DFT results

1. N replacing O, plus added H, near the interface of an amorphous Al$_{2}$O$_{3}$ layer on amorphous In$_{3}$GaZn$_{2}$O$_{8}$, 0.1 angstroms inside the In$_{3}$GaZn$_{2}$O$_{8}$ (amorphous) from interface 1: HSE (remark: one site in one model; the passivant doesn't stay bonded at the defect; its depth differs with its charge; this method missed its lab check) isotropic hyperfine coupling constant A$_{iso}$ of the 14N nucleus with the most spin density, charge state +5 17.3 MHz